First-principles data

Q: What does HSE give for a Si₂O≡Si• defect at the SiO2/Si0.75Ge0.25(001) interface, Si0.75Ge0.25 pseudomorphic to Si (0.7 Å into the Si0.75Ge0.25 from interface 2, total charge +1, reaction: Si-F → bare Si + F in a nearby bond) (remark: one path at one site in one model; not checked against measurements)?
A: The final-state energy vs. neutral passivated site plus a hole at E_V of Si0.75Ge0.25 is 1.79 eV.